[LDA] MnFe7N2 (I4/mmm) (remark: not the ground state; doubtful: it includes the strain energy of another functional's geometry): formation energy from the elements = -0.16 eV/atom
[r2SCAN] V3Ta2WC6 (P4mm, tetragonal): formation energy from the elements = -0.49 eV/atom
[r2SCAN] Na4H4TeSSe2 (Cm, monoclinic) (remark: doubtful): hole conductivity effective mass (directional harmonic mean) = 1.252 m_0
[HSE06] HfAg5 (P4/mmm, tetragonal): theoretical VBM–CBM gap = 0.00 eV
[SCAN+rVV10] Pt9MgAl2 (P-3m1, trigonal): density of states N(E) averaged over approximately E_F ± 0.4 eV = 0.530 states/eV per atom
[PBEsol] CoPd3 (P4/mmm, tetragonal), ε_biax = +2% in the (001) plane, all other strains zero (remark: without LO-TO splitting): highest optical phonon frequency at Γ = 232 cm⁻¹
[rVV10] ScGe2InSe5 (P3m1, trigonal): elastic stiffness coefficient c33 = 41.35 GPa, elastic stiffness coefficient c44 = 10.02 GPa, Hill-averaged Poisson ratio = 0.311
[rVV10] NbZrS3Te (P3m1, trigonal): density of states N(E) averaged over approximately E_F ± 0.2 eV = 0.575 states/eV per atom, G_H = 24.75 GPa, E_VRH = 61.49 GPa, elastic stiffness coefficient c11 = 121.8 GPa, elastic stiffness coefficient c12 = 28.03 GPa, elastic stiffness coefficient c13 = 12.16 GPa
[HISS] VS2 (vanadium disulfide) (R3m, rhombohedral), -3.6% strain along the [1-100] axis, no transverse cell relaxation: highest spin magnetic moment among all atomic sites = 1.103 μB
[GFN1-xTB (tight binding)] B7P2As3Sb2 (R3m), +2.4% biaxial strain in the (11-20) plane: cell volume per atom = 14.2 Å³ per atom
[r2SCAN] La2Ni2SiAs (P-6m2): room-temperature resistivity = 36.6 μΩ·cm
[PBEsol] NaICl2 (R-3m, rhombohedral): cell volume per atom = 29.5 Å³ per atom
[PBEsol] ZrIrAuZn (I-4m2, tetragonal): cell volume per atom = 16.1 Å³ per atom
[LDA] SrCuZn2Ga (Imm2, orthorhombic): density of states N(E) averaged over approximately E_F ± 0.2 eV = 0.486 states/eV per atom
[PBEsol] TlScCl2F4 (C2/m) (remark: doubtful): hole conductivity effective mass (directional harmonic mean) = 1.216 m_0
[r2SCAN+D3(BJ)] LuAgO2 (P63/mmc, hexagonal) (remark: without LO-TO splitting): highest optical phonon frequency at Γ = 670 cm⁻¹
[PBEsol] RbSrBi (P4/nmm, tetragonal): elastic stiffness coefficient c33 = 25.23 GPa, elastic stiffness coefficient c44 = 4.62 GPa, Hill-averaged Poisson ratio = 0.296, longitudinal sound speed in the polycrystalline material = 2.302 km s⁻¹, polycrystalline shear wave velocity = 1.240 km s⁻¹, Debye temperature from elastic constants = 114.6 K
[PBEsol] Cs3K2AuSb2 (R-3m, rhombohedral), ε_biax = +2.4% in the (0001) plane, all other strains zero: elastic strain energy = 5.652 meV atom⁻¹, mean biaxial stress (tension positive) = 0.894 GPa
[r2SCAN] HfZr2SiC4 (P3m1), -0.75% biaxial strain in the (11-20) plane: cell volume per atom = 14.7 Å³ per atom
[HISS] Cu4Ag4Ge (I4/mmm, tetragonal): cell volume per atom = 15.2 Å³ per atom
[HSE06] Li3BiS4 (I-42m, tetragonal): formation energy from the elements = -0.81 eV/atom
[r2SCAN] BaPb2F6 (Immm, orthorhombic), at 10 GPa: lowest zone-center optical phonon frequency (negative if imaginary) = 64.72 cm⁻¹, ε_∞ (isotropic average) = 2.972, long-wavelength index of refraction (isotropic average) = 1.724
[r2SCAN+rVV10] WPtNi2 (I-4m2, tetragonal): bulk resistivity × MFP, basal plane = 8.912 10⁻¹⁶ Ω m², ρλ along the c-axis = 29.11 10⁻¹⁶ Ω m²
[r2SCAN+SOC] Fe5Ge (P-3m1, trigonal): theoretical VBM–CBM gap = 0.00 eV